Calculated properties

| formula | system | method | isotropic ¹⁴N hfcc [MHz] | nitrogen-14 anisotropic hyperfine parameter (A∥ − a)/2 [MHz] | ¹⁴N NQCC [MHz] | asymmetry parameter η | local spin population from Voronoi analysis [electrons] | net s-electron spin within the atom's projector augmented-wave sphere [electrons] |
|---|---|---|---|---|---|---|---|---|
| AlN | Y incorporated on the Al sublattice, charge +1, spin 1/2, about Cs symmetry, nucleus: N with 4 Al at 1.85 to 1.91 Å, 2.78 Å from the atom with the most spin, mean of 2 alike | HSE06 | 2.98 | 3.87 | 0.19 | 0.66 | 0.068 | 0.002 |